First-principles data

| crystal | case | functional | remark | r(Ta–nearest Ti) [angstrom] |
|---|---|---|---|---|
| Ta_Ti in TiSi2(111) (C54 phase, Si-terminated, site depth 1.0 Å) | cell edges a₀ < b₀ < c₀ | rev-vdW-DF2 | the clean surface is partly reconstructed | 3.13 |